Co1 Ga1 Ir1 Sc1 (space group No. 216) | hybrid DFT (HSE06) | Poisson's ratio (Voigt–Reuss–Hill average): 0.254 | polycrystalline longitudinal sound velocity: 5.570 km/s | polycrystalline shear wave velocity: 3.200 km/s | ΘD (elastic): 438.1 K
As1 Si1 Ti6 (space group No. 200) | DFT-PBEsol | Poisson's ratio (Voigt–Reuss–Hill average): 0.312 | polycrystalline longitudinal sound velocity: 6.394 km/s | polycrystalline shear wave velocity: 3.343 km/s | ΘD (elastic): 450.1 K
Hf1 Pd3 (space group No. 221) | PET-OMAD-S (machine-learned potential) | Poisson's ratio (Voigt–Reuss–Hill average): 0.280 | polycrystalline longitudinal sound velocity: 4.718 km/s | polycrystalline shear wave velocity: 2.609 km/s | ΘD (elastic): 347.4 K
O1 Sc3 Sn1 (space group No. 221) | DFT (LDA) | Poisson's ratio (Voigt–Reuss–Hill average): 0.328 | polycrystalline longitudinal sound velocity: 5.755 km/s | polycrystalline shear wave velocity: 2.914 km/s | ΘD (elastic): 383.2 K